First-principles data

MnTe (manganese(II) telluride) [P63/mmc, no. 194], at 0.5 GPa by GGA-PBE => magnetic moment 0.0 μB per atom
Ti4TaW3C4 [Cm, no. 8], (001)-plane biaxial strain: +3% by PET-MAD-S 1.6 (machine-learned potential) => volume 13 Å³ per atom